* CrW3Si8 in C222: SevenNet-l3i5 (machine-learned potential) volume 13.5 Å³/atom
* θ-Al₂O₃, ε_[010] = -0.5%, uniaxial: r2SCAN+rVV10 calculated direct gap E_g,dir 5.888 eV [experimental value: unstrained Al2O3 (α (sapphire), R-3c): band gap = 8.8 eV]
* BiSb₃S₆ in Pm: SCAN+rVV10 volume 25.1 Å³/atom
* Al₃PAs₂ in P6₃mc, under uniaxial strain of -3% in the [1-100] direction, other dimensions fixed: DFT-r2SCAN mean NN distance 2.385 Å, minimum first-shell coordination distance d_min of As 2.404 Å, longest As–X distance (X = first-shell neighbor) 2.449 Å
* BiSCl in P3m1: HSEsol calculated band-gap energy 2.18 eV [experimental value: BiSCl (SbSI type, Pnma): band gap = 1.89 eV]
* YIn2GaN4 in P3m1: DFT-r2SCAN formation enthalpy -0.54 eV atom⁻¹
* BaPdBi2 in Cmcm: DFT-r2SCAN (remark: without LO-TO splitting) top zone-centre optical mode 143 cm^-1
* Al₃BN₄ in P-43m: DFT-HSE06 (remark: without LO-TO splitting) top zone-centre optical mode 791 cm^-1